Task: estimate the B1WC result for CH₃F₂NOS [No. 2] (external pressure of 0.5 GPa).
Answer: theoretical E_g^dir 6.985 eV

Q: What does r²SCAN0 give for Sr₅PbSe₆ [No. 162] (cell parameters taken from Sr₅PbTe₆)?
A: The theoretical E_g^dir is 3.924 eV.